Computed values

At the r²SCAN level, Tb₃Au₃Sb₄ (terbium gold antimonide) (space group I4̄3d) shows a field gradient Vzz (Sb) of -23.4 ×10²¹ V/m², a field gradient's asymmetry (Sb) of 0.00, a quadrupole coupling size (Sb) of 307 MHz and a highest NQR line (Sb) of 92.0 MHz.
According to r²SCAN+rVV10, C₆H₅O₃N (space group P2₁) has an energy of formation of -0.43 eV per atom.
According to r²SCAN+U, La₂NiRuO₆ (lanthanum nickel ruthenium oxide) (space group R3̄) has a field gradient Vzz (La) of 9.45 ×10²¹ V/m², a field gradient's asymmetry (La) of 0.02, a quadrupole coupling size (La) of 47.1 MHz, a highest NQR line (La) of 10.1 MHz, a field gradient Vzz (Ni) of -0.23 ×10²¹ V/m² and a field gradient's asymmetry (Ni) of 0.22.
At the r²SCAN shifted to the HSE06 gap level, SrHf₄(AsO₄)₆ (space group R3̄) shows a refractive index at long wavelengths of 1.70, an electronic permittivity of 2.88, a refractive index at 589 nm of 1.72, a birefringence at long wavelengths of 0.011, a birefringence at 589 nm of 0.011 and a Abbe number of 51.